Computed values

1. RbTeF₆, slab model of the (112̄0) surface, thickness ≈ 8 Å, indices referred to the ordered cell, Cl substituted for the outermost F: PBEsol calculated energy band gap 0.00 eV
2. Co₄Ni₂Pt₃Cu (No. 8): EAM (force field) G_VRH 54.34 GPa, E_Hill 149.2 GPa, largest normal-mode wavenumber at the simulation cell's Brillouin-zone center 296.1 cm⁻¹, E_mix (ref. Co₄Ni₅Cu and Co₄Pt₅Cu, both Cm) -64.11 meV/atom, Poisson's ratio from the Hill-averaged bulk and shear moduli 0.373, longitudinal sound velocity vl (polycrystalline) 4.377 km s⁻¹
3. NbPt₆Ga (No. 123), neutral Pt_Ga, 32-atom host supercell: PBEsol density of states within about 0.4 eV of the Fermi energy 0.552 states/eV per atom
4. Al₅B₂P₂As₅ (No. 160), Pb_Al (site 2 of 5), site fraction 1/15: r2SCAN energy of substitution 2.81 eV
5. Pt3Ag5 (P4/mmm), (110) surface, 5.9 Å film: r2SCAN surface formation energy 1.39 J/m^2
6. Pd₄Au₄Ag (1 0 0) surface (No. 139), 16.9-Å-thick slab: r2SCAN+SOC (remark: doubtful: it includes the strain energy of another functional's geometry) surface formation energy 1.52 J/m^2
7. BaHfAs₂ (112̄0) surface (No. 194), 10.0-Å-thick slab: HSE06 VBM depth below vacuum 3.39 eV
8. CuCr2Se4 (I41/amd), Bi substituting for Cu, 1 in 4: HSE06 net spin magnetic moment per cell 22.02 μ_B, maximum spin magnetic moment on a single atom 3.199 μ_B